crystal & symmetry & case & functional & mean nearest-neighbor separation [Å] & slab thickness d between the centres of the outermost atoms [Å] & separation of the closest pair of atoms [Å] \\
\hline
Co2 Hf2 Zn1 & Immm, no. 71 & (100) face, t_film = 8.0 Å & DFT (r2SCAN) & 2.426 & 6.253 & 2.250 \\
Y2PdGa & P4/mmm & (110) surface, 4.9 Å film & DFT (r2SCAN) & 2.869 & 2.719 & 2.808 \\
Mn1 Ta4 & I4/m, no. 87 & (110) face, t_film = 15.3 Å & DFT (r2SCAN) & 2.649 & 13.73 & 2.488 \\
Au6Ag5Ge & Immm & (001) surface, 6.1 Å film & DFT (r2SCAN) & 2.839 & 4.426 & 2.787 \\